DFT results

According to r²SCAN+rVV10, Cs2NaTaTe4 (space group Fddd) has a Wulff shape elongation of 1.6, a flatness of the equilibrium crystal shape of 1.02, a Wulff-shape surface energy Σγ_hkl A_hkl/ΣA_hkl of 0.20 J/m², a ΔEf (5 nm particle) of -0.865 eV per atom and an equilibrium crystal shape (ECS) sphericity Ψ of 0.89.
According to r²SCAN, Ba2CaZn2 (001) (space group I4/mmm) has a non-dissociative N2 adsorption energy with the r2SCAN functional of -0.91 eV.